Calculated properties

Ti grain boundary diffusion along the Σ9 (221)[1-10] symmetric tilt boundary in fcc Ir; DFT (r2SCAN) (remark: this method missed its lab check); energy change on segregation from the lowest-energy site in bulk Ir (negative if energetically favourable) -0.23 eV